Simulation summary

ZrCoGe3 (Cmmm, orthorhombic) | DFT-r2SCAN | 400–700 nm absorption cross section per volume of a sphere in water in the small-particle limit: 11 μm²/μm³ | 700–1350 nm absorption cross section per volume of a sphere in water in the small-particle limit: 4.6 μm²/μm³
Ba2Au5Al5 (Amm2) | DFT-r2SCAN | 400–700 nm absorption cross section per volume of a sphere in water in the small-particle limit: 16 μm²/μm³ | 700–1350 nm absorption cross section per volume of a sphere in water in the small-particle limit: 5.1 μm²/μm³
TbCu4Ag (F-43m, cubic) | DFT-r2SCAN | 400–700 nm absorption cross section per volume of a sphere in water in the small-particle limit: 20 μm²/μm³ | 700–1350 nm absorption cross section per volume of a sphere in water in the small-particle limit: 7.5 μm²/μm³
Hf5P6 (C2/m, monoclinic) | DFT-r2SCAN | 400–700 nm absorption cross section per volume of a sphere in water in the small-particle limit: 14 μm²/μm³ | 700–1350 nm absorption cross section per volume of a sphere in water in the small-particle limit: 9.9 μm²/μm³
Th2Zn (I4/mcm) | DFT-r2SCAN | 400–700 nm absorption cross section per volume of a sphere in water in the small-particle limit: 9.1 μm²/μm³ | 700–1350 nm absorption cross section per volume of a sphere in water in the small-particle limit: 2.3 μm²/μm³
Pt8Zn2Ge (C2/m, monoclinic) | DFT-r2SCAN | 400–700 nm absorption cross section per volume of a sphere in water in the small-particle limit: 15 μm²/μm³ | 700–1350 nm absorption cross section per volume of a sphere in water in the small-particle limit: 4.0 μm²/μm³
La3SiTe2 (Immm, orthorhombic) | r2SCAN+rVV10 | 400–700 nm absorption cross section per volume of a sphere in water in the small-particle limit: 13 μm²/μm³ | 700–1350 nm absorption cross section per volume of a sphere in water in the small-particle limit: 7.1 μm²/μm³
Ca4Ga3Si (Pmm2) | DFT-r2SCAN | 400–700 nm absorption cross section per volume of a sphere in water in the small-particle limit: 19 μm²/μm³ | 700–1350 nm absorption cross section per volume of a sphere in water in the small-particle limit: 8.1 μm²/μm³